DFT results

When hafnium replacing silicon at the Frank partial dislocation bordering an inserted extra plane in Si (space group Fd-3m) (Burgers vector 1/3⟨111⟩, line along ⟨110⟩, fault plane (111), core structure: 5/7 ring, with every atom fourfold, one defect per 15.4 Å of line) is calculated with r2SCAN, the nearest-neighbor distance of Hf at the dislocation core, charge state 0 is 2.56 Å, the Loewdin partial charge of the hafnium atom at the dislocation core, for overall defect charge 0 is 0.63 e, the lowest-energy site to core center distance (q = 0) is 1.8 Å and the excess Voronoi volume of its most stable site in the clean dislocation core, for charge state 0 is 5.0 %.